Computed values

At the r²SCAN level, an O atom (bonded to 1 In and 3 Zn; 2.63 Å from the defect) at an O vacancy holding one H (charge +1; as H on metal; the missing O was bonded to 3 In and 1 Zn; nearest metals In at 2.0 Å, In at 2.1 Å, Zn at 2.5 Å, In at 2.6 Å and Zn at 3.2 Å) in a-In–Ga–Zn–O with cation ratio In:Ga:Zn = 2:1:3 (remark: not checked against measurements; a learned potential made the glass; without the cell's charged background, about 0.2 eV higher per unit of positive charge; with the core hole its sign may differ) shows an initial-state ΔBE(O 1s) vs. the O mean in the defect-free film of 0.85 eV and an initial-state contribution to the O 1s binding energy shift, referenced to the same atom with no defect present of 0.38 eV.

According to HSE06, Cu_Sn in rutile stannic oxide (P42/mnm, tetragonal) (q = 0, S = 3/2, approximately C_2v symmetry) (remark: the ground state is unsure) has a combined contribution of all copper atoms to the net spin magnetisation of 1.09 electrons, a combined contribution of all oxygen atoms to the net spin magnetisation of 1.92 electrons and a combined contribution of all tin atoms to the net spin magnetisation of -0.01 electrons.